First-principles data

The reaction Cl* + H* → HCl (ligand's removal by adsorbed hydrogen; following HCl → Cl* + H*) on clean W(110) (cell cross-section 1.13 nm² parallel to the surface) was studied in r2SCAN+rVV10, where its zero-point correction to the activation barrier equals -0.04 eV and its zero-point correction to the reaction energy (to the separated products) equals -0.03 eV.
monoclinic ZrO2, space group P21/c, doped with beryllium (6.25% of cation sites) and containing 3.12% compensating oxygen vacancies (stress-free, Zr30Be2O62 SQS supercell, one configuration) was studied in HSE06 on r2SCAN+rVV10 geometries (remark: not checked against measurements), where its energy relative to the polar Pca21 phase equals -71.0 meV per formula unit.